Calculated properties

- diamond (C), H_i-H_i pair, charge 0, C3v symmetry, local vibrational mode: the highest of 3, shared by the defect's H and H: r²SCAN share of the mode's kinetic energy (on the defect's H with the longer distance to its nearest C) 0.73, share of the mode's kinetic energy (on the defect's H with the shorter distance to its nearest C) 0.22, share of the mode's kinetic energy (on a C 1.02 Å from the defect's H) 0.04, angle of the motion from a ⟨111⟩ direction (for the defect's H with the longer distance to its nearest C) 0 degrees
- monoclinic HfO2 [P21/c], Si on Hf's site next to interstitial O, charge -2, at a 3-fold site of O, C1 symmetry, local vibrational mode: the 2nd highest of 3: r²SCAN share of the mode's kinetic energy (on an O 1.65 Å from the defect's Si) 0.36, share of the mode's kinetic energy (on the defect's Si) 0.28, share of the mode's kinetic energy (on an O 1.67 Å from the defect's Si) 0.22, share of the mode's kinetic energy (on an O 1.64 Å from the defect's Si) 0.04
- Ge-I, S_Ge-O_i pair, at the measured lattice, charge 0, C1 symmetry, local vibrational mode: the 3rd highest of 4, mainly a stretch of Ge-S: r²SCAN share of the mode's kinetic energy (on the defect's S) 0.80, share of the mode's kinetic energy (on a Ge 2.32 Å from the defect's S) 0.12, share of the mode's kinetic energy (on a Ge 1.75 Å from the defect's O) 0.04, angle of the motion from a ⟨110⟩ direction (for the defect's S) 11 degrees
- wurtzite GaN [No. 186], F_i, charge -1, C3v symmetry, local vibrational mode: the 3rd highest of 4 found about its light atoms, 2-fold degenerate, in a phonon gap: r²SCAN (remark: further local modes may be missing) share of the mode's kinetic energy (on an N 2.43 Å from the defect's F, the lower in share of 2 such) 0.02
- 4H-SiC, Mg_Si-Si_C pair, 4H polytype, charge 0, C3v symmetry, local vibrational mode: the 2nd highest of 2, mostly of atoms other than the defect's Mg, 2-fold degenerate, in a phonon gap: r²SCAN share of the mode's kinetic energy (on a C 2.02 Å from the defect's Mg, the highest in share of 3 such) 0.20, share of the mode's kinetic energy (on a C 2.02 Å from the defect's Mg, the 2nd highest in share of 3 such) 0.09, share of the mode's kinetic energy (on a Si 2.53 Å from the defect's Mg, the higher in share of 2 such) 0.07, share of the mode's kinetic energy (on a Si 2.44 Å from the defect's Mg) 0.06, share of the mode's kinetic energy (on a nearby Si) 0.05, share of the mode's kinetic energy (on a Si 2.54 Å from the defect's Mg) 0.05
- monoclinic HfZrO4 [No. 7], Si_Hf, polar orthorhombic phase, Hf and Zr in alternate (001) planes, charge 0, C1 symmetry, local vibrational mode: the 2nd highest of 3: r²SCAN (remark: the structure may be metastable in r2SCAN) share of the mode's kinetic energy (on an O 1.63 Å from the defect's Si) 0.45, share of the mode's kinetic energy (on the defect's Si) 0.37, share of the mode's kinetic energy (on an O 1.64 Å from the defect's Si) 0.12
- hafnon (HfSiO4), H_i, charge +1, C1 symmetry, local vibrational mode: the 4th highest of 4, mostly of atoms other than the defect's H, in a phonon gap: r²SCAN share of the mode's kinetic energy (on an O 1.00 Å from the defect's H) 0.56, share of the mode's kinetic energy (on a nearby Si) 0.27, share of the mode's kinetic energy (on the defect's H) 0.07
- α-quartz SiO2 [P3221], C on Si's site next to Zr on Si's site, charge 0, C1 symmetry, local vibrational mode: the 4th highest of 5, in a phonon gap: r²SCAN (remark: the structure may be metastable in r2SCAN) share of the mode's kinetic energy (on an O 1.36 Å from the defect's C) 0.04, share of the mode's kinetic energy (on a nearby Si, the 3rd highest in share of 3 such) 0.03, angle of the motion from the c axis (for the defect's C) 75 degrees